PET-OMat-S (machine-learned potential) predicts that a neutral Ge vacancy in GeSiO4 in P21/c (36-atom cell, from the pure elements) has a defect formation energy of 10.62 eV.
PBE+D3(BJ) predicts that a V(S)^{0} center (next to 3 Hf) in HfNbS4 in P-3m1, No. 164 (24-atom supercell, elemental reference states) has a defect formation energy of 3.98 eV.
DFT-PBE gives a V(Co)^{0} center in layered CoLiO2 in R-3m, No. 166 (28-atom supercell, elemental reference states) (remark: doubtful) a defect formation energy of 2.32 eV.
MS2 gives a V(Pt)^{0} center in niggliite (PtSn) (32-atom supercell, Sn-rich conditions) (remark: doubtful: it includes the strain energy of another functional's geometry) a defect formation energy of 0.53 eV.
PBE+D3(BJ) predicts that a V(Se)^{0} center (site 2 of 7) in MoSSe7W3 in P3m1, No. 156 (36-atom supercell, elemental reference states) has a defect formation energy of 3.08 eV.
rev-vdW-DF2 predicts that a V(S)^{0} center (next to 2 Ta and 1 W) in ReS8Ta2W in Pmm2, No. 25 (24-atom supercell, elemental reference states) has a defect formation energy of 3.34 eV.
WC predicts that a neutral Cd vacancy (3-fold site) in BaCd2CSe in P3m1 (under -1% of biaxial strain in the (0001) plane (on the ordered crystal's own axes), 30-atom cell, from the pure elements) (remark: doubtful: it includes the strain energy of another functional's geometry) has a defect formation energy of 1.63 eV.
DFT-PBEsol predicts that a Ni(i)^{0} center in CoNi3Si8 in Pm-3m, No. 221 (24-atom supercell, elemental reference states) has a defect formation energy of 0.75 eV.